MnSb2Se5 (P21/m) was studied in r2SCAN+rVV10, where its heat of formation equals -0.40 eV/atom. cubic nickel germanide (P213) was studied in r2SCAN, where its heat of formation equals -0.08 eV/atom. YMn3Au2 (P6/mmm) was studied in r2SCAN, where its heat of formation equals -0.40 eV/atom. Within r2SCAN, orthorhombic MnMoN2 (Pbcm) is found to have a heat of formation of -0.64 eV/atom. Within r2SCAN, TcSiO4 (Cmmm) is found to have a heat of formation of -2.22 eV/atom. CaNiIn2O5 (Pbam) was studied in r2SCAN+U, where its heat of formation equals -2.07 eV/atom. Within r2SCAN, orthorhombic ordered CrSn0.5Ge0.5 (Pmc21) is found to have a heat of formation of 0.13 eV/atom. tetragonal ZrV2O6 (I4/mmm) was studied in r2SCAN+U, where its heat of formation equals -2.77 eV/atom.